HISS predicts that O vacancy near the amorphous ZrO2/amorphous SiO2 interface (2.0 Å from interface 2 in a-ZrO2, coordinated by 3 Zr) (remark: one site in one model; a metastable level in HSE06; the glass itself may hold the carrier; not converged with the cell's size; the same calculation in HSE06 missed its lab check) has a (+1/0) charge transition level above the VBM of amorphous ZrO2 of 5.23 eV. r²SCAN gives O vacancy near the amorphous ZrO2/amorphous Al2O3 interface (d_int = 0.9 Å (in a-Al2O3, from interface #1)) (remark: one site in one model; a metastable level in HSE06; includes a wider rearrangement of the stack; a lower structure may be missing; the same calculation in HSE06 missed its lab check) a (+2/+1) charge transition level above the VBM of amorphous ZrO2 of 3.56 eV.